1. LiIrBiAsO6 [R3]: r²SCAN+rVV10 formation energy -1.35 eV atom⁻¹
2. FrNa2AsO4 [I-42m]: M06-SX calculated lowest direct bandgap 5.046 eV